1. LaAlSeS [Pm], -1.6% biaxial strain in the (001) plane: HISS theoretical band gap 0.81 eV
2. MoNi2Cu [P4/mmm]: MS-B86bl volume 12.0 Å³/atom
3. GaCuSTe [#24]: PET-OMAD-S (machine-learned potential) shear modulus (Hill average) 27.69 GPa, Young's modulus (Hill average) 72.68 GPa, Poisson's ratio (Hill average) 0.312, longitudinal speed of sound in a polycrystal 4.314 km/s, transverse speed of sound in a polycrystal 2.254 km/s, elastic Debye temperature 266.7 K
4. YSH [P63/mmc], +2% biaxial strain in the (11-20) plane: SCAN+rVV10 volume 15.5 Å³/atom
5. Sn2Rh [#140], +2% (001) biaxial strain: r2SCAN theoretical band gap 0.00 eV; vs expt.: unstrained Sn2Rh (C16, I4/mcm): band gap = 0 eV (a metal, no gap)
6. Ta2CaSrBa2O9 [#164]: r2SCAN (remark: doubtful: the cell and its end members may not have kept one structure) energy of mixing from Ba3CaTa2O9 and Sr3CaTa2O9 in the P-3m1 structure -4.504 meV/atom
7. RhTiZr [#129]: PET-OMat-S (machine-learned potential) (remark: without LO-TO splitting) top optical phonon 291 cm-1
8. SnHfGe2O8 [#82]: PBEsol volume 10.3 Å³/atom
9. ScLuNa2SeS3 [#6]: PBEsol transverse speed of sound in a polycrystal 2.779 km/s, elastic Debye temperature 331.6 K
10. Mg2Pd2Sc [#164], constrained to the ScPd2In2 lattice: PBEsol phonon-limited resistivity at 300 K 14.4 μΩ cm
11. H4SnP2F2 [#12], -3% biaxial strain in (001), no Poisson relaxation: HSE06+D3(BJ) lowest optical phonon at the zone centre (negative if imaginary) 62.75 cm⁻¹
12. Mo5TiGe2 [#115]: PBEsol density of states within about 0.2 eV of the Fermi level 0.463 states/eV per atom, shear modulus (Hill average) 127.3 GPa, Young's modulus (Hill average) 324.2 GPa, elastic constant C11 449.6 GPa, elastic constant C12 131.9 GPa, elastic constant C13 136.8 GPa
13. AuBaO2 [#12]: HSE06 energy of formation -1.49 eV/atom
14. Tl2CaSiSe4 [#121]: HSE06 energy of formation -0.90 eV/atom
15. SrBe2PAs [I4mm]: r2SCAN theoretical band gap 0.93 eV
16. GaNi2Si [#194]: MACE-MPA-0 (machine-learned potential) elastic constant C44 5.22 GPa, Poisson's ratio (Hill average) 0.404